Compound; Space group; Functional; Result
monoclinic Mn2WO6; Cm; r2SCAN+U; computed smallest direct gap 0.89 eV
TlBaF5; Pmn21; HSE06 hybrid DFT; computed smallest direct gap 4.38 eV
cubic Cs2NaAlF6; Fm-3m; r2SCAN meta-GGA; computed smallest direct gap 8.03 eV
trigonal PbOs2O6; P-31m; HSE06 hybrid DFT; "computed smallest direct gap 2.22 eV; density 8.97 g cm⁻³; energy above the convex hull of competing phases -22 meV per atom"